According to r²SCAN+rVV10, the reaction Si-O + NH3 → Si-NH2 + H-O of one molecule with one Si-O bond in Si₃₆F₈O₆₈ model of FSG (SiOF) containing 7 atom % F (initial state with the molecule next to one representative site: d(Si–O) = 1.62 Å, ∠Si–O–Si = 150°, attacked Si neighbors 4 O, leaving O neighbors 2 Si) (remark: the glass is a bond-switching model) has a net Bader charge of the silicon atom under attack of 3.28 e, a Bader charge on the leaving O atom of -1.64 e, a Bader charge of the molecule-derived N of -1.19 e and a net Bader charge on the transferring H of 0.39 e.
At the r²SCAN+rVV10 level, the reaction Si-O + H2S → Si-SH + H-O of one molecule with one Si-O bond in vitreous SiO₂ (product of attack on Si with 4 O ligands, at one bond of length 1.63 Å selected for a low TS, leaving O attached to 2 Si at 117° relative to the bond) (remark: a learned potential made the glass) shows a net Bader charge of the silicon atom under attack of 3.12 e, a Bader charge on the leaving O atom of -1.50 e, a Bader charge of the molecule-derived S of -0.62 e and a net Bader charge on the transferring H of 0.68 e.
According to r²SCAN+rVV10, the reaction Si-CH3 + H2O → Si-OH + CH4 of one molecule with one Si-CH3 bond in porous OSG (SiCOH) with CH3/Si = 2/3 (Si₂₇C₁₈O₄₅H₅₄ cell) (molecule in place ahead of cleavage of one typical 1.84 Å bond, between the attacked Si center with 3 O and 1 C ligands and a leaving C connected to 3 H and 1 Si at 111, 111 and 112 degrees to that bond) (remark: the glass is a bond-switching model) has a net Bader charge of the silicon atom under attack of 3.17 e, a Bader charge on the leaving C atom of -0.74 e, a Bader charge of the molecule-derived O of -1.28 e and a net Bader charge on the transferring H of 0.63 e.
According to r²SCAN+rVV10, the reaction Si-H + H2O → Si-OH + H2 of one molecule with one Si-H bond in hydrogenated a-SiC containing 42 atom % H (Si₄₀C₄₄H₆₀ supercell) (at one 1.49 Å bond picked for a low transition state, with the attacked Si bonded to H at 1.49, C at 1.86, C at 1.90 and C at 1.92 Å, and the leaving H to 1 Si, before the molecule comes) (remark: the glass is a bond-switching model) has a net Bader charge of the silicon atom under attack of 2.72 e and a Bader charge on the leaving H atom of -0.67 e.
According to r²SCAN+rVV10, the reaction Si-C + H2O → Si-OH + H-C of one molecule with one Si-C bond in a-SiCN:H with 21 at.% H (modeled as Si₄₆N₃₂C₂₆H₂₈) (product geometry after breaking one typical 1.9 Å bond that joined the target Si (neighbors: 2 N, 2 C) to the leaving C (neighbors: 2 H, 2 Si, angles to this bond 107°, 110° and 112°)) (remark: the glass is a bond-switching model) has a net Bader charge of the silicon atom under attack of 3.06 e, a Bader charge on the leaving C atom of -0.72 e, a Bader charge of the molecule-derived O of -1.50 e and a net Bader charge on the transferring H of 0.01 e.
At the r²SCAN+rVV10 level, the reaction Si-Si + HF → Si-F + H-Si of one molecule with one Si-Si bond in amorphous SiO_x (x = 1.5) in a supercell of composition Si₄₄O₆₆ (at one 2.34 Å bond picked as typical, with the attacked Si bonded to 2 O and 2 Si, and the leaving Si to 4 Si at angles of 96°, 97° and 104° to the bond, in the product) (remark: the glass is a bond-switching model) shows a net Bader charge of the silicon atom under attack of 2.02 e, a Bader charge on the leaving Si atom of 0.97 e, a Bader charge of the molecule-derived F of -0.88 e and a net Bader charge on the transferring H of -0.60 e.
At the r²SCAN+rVV10 level, the reaction Si-N + CH3OH → Si-OCH3 + H-N of one molecule with one Si-N bond in hydrogenated amorphous silicon carbonitride (SiCN:H) with 39% H (modelled as Si36N22C28H54) (at one 1.72 Å bond picked as typical, with the attacked Si bonded to 2 N and 2 C, and the leaving N to 3 Si at angles of 113° and 121° to the bond, with the molecule beside it, before it reacts) (remark: the glass is a bond-switching model) shows a net Bader charge of the silicon atom under attack of 2.95 e, a Bader charge on the leaving N atom of -2.33 e, a Bader charge of the molecule-derived O of -1.18 e and a net Bader charge on the transferring H of 0.60 e.
According to r²SCAN+rVV10, the reaction Si-N + H2 → Si-H + H-N of one molecule with one Si-N bond in Si-rich hydrogenated amorphous silicon nitride (a-SiN:H, 13 at.% H, Si₅₂N₅₆H₁₆ supercell) (single representative site, r(Si–N) = 1.71 Å, 4 N on the target Si, 3 Si on the leaving N, angles to the bond 105°/117°, before the molecule is introduced) (remark: the glass is a bond-switching model) has a net Bader charge of the silicon atom under attack of 3.08 e and a Bader charge on the leaving N atom of -2.31 e.